Calculated properties

When CrTiCN in R3m is calculated with PET-OMat-S (machine-learned potential) (remark: not the ground state), the lowest optical-branch frequency at the BZ center (negative for an imaginary mode) is 137.5 cm^-1.
When ordered RuSi0.25Ge0.75 in R3 is calculated with DFT-PBEsol, the lowest optical-branch frequency at the BZ center (negative for an imaginary mode) is 126.5 cm^-1.